DFT results

According to DFT (r2SCAN), Cd2HfSnO6 (P21/c) has a mean distance from Sn to its 6 nearest neighbours of 2.069 Å and a mean distance from Hf to its 6 nearest neighbours of 2.078 Å. At the DFT (r2SCAN) level, Sc₃ZnAl₂(110) (P4/mmm) (7.0 Å thick film) shows a mean distance to the nearest neighbour of 2.886 Å, a distance between the film's outermost nuclei of 4.785 Å and a shortest distance between two atoms of 2.802 Å. At the DFT (r2SCAN) level, WRhPt(110) (Imm2) (8.9 Å thick film) shows a density of states within about 0.2 eV of the Fermi level of 0.850 states/eV per atom. According to GAM, RhCu₅Al₆(010) (Cmmm) (6.3 Å thick film) (remark: doubtful: it includes the strain energy of another functional's geometry) has a surface energy of 1.57 J/m2. According to r2SCAN+SOC, Ti substituting for Sc (next to 10 Cu and 8 Ni) in Sc2Ni5Cu5 (Pmmm) (1 in 4) has a density of states within about 0.4 eV of the Fermi level of 0.786 states/eV per atom. At the DFT (r2SCAN) level, a neutral Al vacancy in Rh3Zn2Al (Cmmm) (36-atom cell, from the pure elements) shows a formation energy of 4.73 eV. According to DFT-LDA, MnS₂O₆F₂ (P-3) has a calculated widest gap near the Fermi level of 2.868 eV and a calculated gap between filled and empty levels of 2.868 eV. At the MACE-MPA-0 (machine-learned potential) level, a neutral Si vacancy (site 11 of 12) in GeSi3 (Pm) (32-atom cell, Ge-rich) shows a formation energy of 2.78 eV. At the DFT (PBEsol) level, CdHg₂Te₃ (I-4m2) shows a volume of 34.4 Å³/atom. At the DFT (r2SCAN) level, the O_N defect (site 4 of 7) in Hf₄Zr₂TiN₇ (R3m) (O doping level: 14.3%) shows a lattice constant a of 3.176 Å, a lattice constant c of 55.20 Å, a mean distance from the doped site to its 6 nearest neighbours of 2.339 Å and a change in volume per atom of 0.244 %. According to rVV10, VSn₃S₃Se₅ (Pm) has a magnetic moment of 0.06 μB/atom. At the DFT (PBEsol) level, the Ge_Si defect in Ir₃Si (I4/mcm) (Ge doping level: 25%) shows a density of states within about 0.4 eV of the Fermi level of 0.593 states/eV per atom.